First-principles data

crystal, symmetry, system, method, surface energy [J m-2]
BaPbBi4Nb4O18, Amm2, (131)-oriented surface, r²SCAN, 0.86
HfAl, Pnma, (112) surface, r²SCAN, 1.93
KCd4Ga5S12, P1, (01-1) surface, r2SCAN+rVV10, 0.58
LiHgAsO4, I-4, (213)-oriented surface, r²SCAN, 0.45
WMoC2, Pmm2, (103)-oriented surface, r²SCAN, 3.69
Pt7SnSi2, I4/mmm, (116)-oriented surface, r²SCAN, 1.54
BaSnS2, P2_1/c, (010)-oriented surface, r²SCAN, 0.25
monoclinic lithium metatitanate, -, (11-3)-oriented surface, r2SCAN+rVV10, 1.28
Sc7NbV8O32, C2, (010)-oriented surface, r²SCAN, 0.55
trirutile Ta2VO6, -, (100)-oriented surface, GGA-PBEsol, 1.30
KCu2AsS3, P-1, (101)-oriented surface, r²SCAN, 0.32
Ca4N2S, I4_1/amd, (103)-oriented surface, r2SCAN+rVV10, 0.98